Task: estimate the DFT (r2SCAN) result for Nb$_{2}$Ir$_{2}$Au (space group P4/mbm).
Answer: formation energy from the elements -0.44 eV per atom

Q: What does DFT (r2SCAN) give for Mn$_{2}$Zn$_{5}$ (space group C2/c)?
A: The formation energy from the elements is -0.06 eV per atom.

Task: estimate the r2SCAN+rVV10 result for SrTcCl6 (space group R-3).
Answer: formation energy from the elements -1.72 eV per atom

Task: estimate the r2SCAN+U result for Ca$_{2}$Cu$_{3}$O$_{5}$ (space group Immm).
Answer: formation energy from the elements -1.76 eV per atom

Q: What does DFT (r2SCAN) give for Ba$_{2}$MgNiIn$_{6}$ (space group R-3m)?
A: The formation energy from the elements is -0.38 eV per atom.

Q: What does r2SCAN+rVV10 give for C11H9ClCuN9 (space group P21/m)?
A: The formation energy from the elements is 0.12 eV per atom.

Task: estimate the DFT (r2SCAN) result for Pd$_{5}$AgGe$_{2}$ (space group Immm).
Answer: formation energy from the elements -0.33 eV per atom

Q: What does DFT (r2SCAN) give for Cu$_{2}$CrSiS$_{4}$ (space group I-42m)?
A: The formation energy from the elements is -0.62 eV per atom.

Task: estimate the r2SCAN+U result for CoTe$_{2}$O$_{5}$ (space group Pbcn).
Answer: formation energy from the elements -1.21 eV per atom

Q: What does r2SCAN+rVV10 give for Y$_{4}$AlAt$_{5}$ (space group C2/m)?
A: The formation energy from the elements is -1.00 eV per atom.

Task: estimate the r2SCAN+rVV10 result for Ba2MnZrSe5 (space group Cmc21).
Answer: formation energy from the elements -1.81 eV per atom

Task: estimate the r2SCAN+rVV10 result for Cs2PaPuS4 (space group P2/m).
Answer: formation energy from the elements -1.85 eV per atom